## Ca2ZnF6 [Immm]
PBE+D3(BJ) results
reciprocal of the direction-averaged inverse hole effective mass: 3.266 m₀

## GeMg<sub>2</sub>O<sub>6</sub>Sn [R3]
PBE results
remark: doubtful
reciprocal of the direction-averaged inverse hole effective mass: 1.924 m₀

## Ga5Al3N8 [Cm]
PBEsol results
reciprocal of the direction-averaged inverse hole effective mass: 0.550 m₀

## YCl<sub>3</sub> (yttrium trichloride) [P6<sub>3</sub>/m], at 2 GPa
r2SCAN results
remark: doubtful
reciprocal of the direction-averaged inverse hole effective mass: 2.043 m₀

## Sn3GeSi2N8 [Pm], -2.4% biaxial strain in the (001) plane
PBEsol results
remark: doubtful
reciprocal of the direction-averaged inverse hole effective mass: 1.760 m₀

## GeSi3O8 [Pmmm], -0.5% uniaxial strain along [001]
SCAN results
reciprocal of the direction-averaged inverse hole effective mass: 1.259 m₀

## GaN<sub>5</sub>Sr<sub>6</sub> [P6<sub>3</sub>/mcm]
PBEsol+D3 results
reciprocal of the direction-averaged inverse hole effective mass: 2.361 m₀

## AsGe<sub>2</sub>P<sub>3</sub>Zn<sub>2</sub> [C2], at 6 GPa
SCAN results
reciprocal of the direction-averaged inverse hole effective mass: 0.216 m₀

## FeH<sub>6</sub>MgPb [F-43m]
PBEsol results
remark: doubtful
reciprocal of the direction-averaged inverse hole effective mass: 2.537 m₀

## Ta<sub>2</sub>O<sub>5</sub> (ditantalum pentoxide) [Pmm2], -3.6% uniaxial strain along [010], other dimensions held
PBEsol results
reciprocal of the direction-averaged inverse hole effective mass: 1.900 m₀
longitudinal stress in uniaxial tension (+) or compression (−): -13.48 GPa

## Ba<sub>3</sub>CaTa<sub>2</sub>O<sub>9</sub> (barium calcium tantalate) [P6<sub>3</sub>/mmc]
rSCAN results
reciprocal of the direction-averaged inverse hole effective mass: 2.817 m₀

## Al<sub>3</sub>Ga<sub>2</sub>N<sub>8</sub>Sc<sub>3</sub> [Pm]
LDA results
remark: doubtful
reciprocal of the direction-averaged inverse hole effective mass: 4.247 m₀

## Al<sub>4</sub>AsSb<sub>3</sub> [Cm]
GLLB-SC results
reciprocal of the direction-averaged inverse hole effective mass: 0.233 m₀

## O<sub>4</sub>Pb<sub>3</sub>Sn [Pm], +2% biaxial strain in the (001) plane
LDA results
reciprocal of the direction-averaged inverse hole effective mass: 0.769 m₀
strain energy: 5.180 meV atom⁻¹
⟨σ<sub>∥</sub>⟩ (tension positive): 2.284 GPa

## Ba<sub>3</sub>O<sub>9</sub>SrTa<sub>2</sub> [P6<sub>3</sub>/mmc], -2.4% biaxial strain in the (10-10) plane
optB88-vdW results
reciprocal of the direction-averaged inverse hole effective mass: 2.552 m₀

## Al<sub>2</sub>BiO<sub>6</sub>Sc [R3]
PBE results
reciprocal of the direction-averaged inverse hole effective mass: 1.652 m₀

## tetragonal calcium titanium trioxide perovskite
PBE results
remark: doubtful
reciprocal of the direction-averaged inverse hole effective mass: 1.944 m₀

## vacancy-ordered double perovskite Cs2TeCl6 [Fm-3m]
PBEsol results
reciprocal of the direction-averaged inverse hole effective mass: 2.103 m₀

## Al<sub>2</sub>SeTe [R3m]
PBE+D3 results
reciprocal of the direction-averaged inverse hole effective mass: 0.355 m₀
VRH shear modulus G: 16.26 GPa
VRH Young's modulus: 41.04 GPa
elastic constant C<sub>11</sub>: 80.27 GPa
elastic constant C<sub>12</sub>: 20.88 GPa

## half-Heusler FeSbTa, +3% uniaxial strain along [110]
PBE results
remark: doubtful
reciprocal of the direction-averaged inverse hole effective mass: 0.954 m₀

## O<sub>6</sub>PbSr<sub>2</sub>Ti [P4/mmm]
PBEsol results
remark: doubtful
reciprocal of the direction-averaged inverse hole effective mass: 0.529 m₀

## Hf2GeSiO8 [C2/m]
r2SCAN results
reciprocal of the direction-averaged inverse hole effective mass: 1.699 m₀

## defect chalcopyrite cadmium selenogallate [I-4]
PBEsol results
reciprocal of the direction-averaged inverse hole effective mass: 0.273 m₀

## CdSSeZn [P3m1]
PBE results
reciprocal of the direction-averaged inverse hole effective mass: 0.303 m₀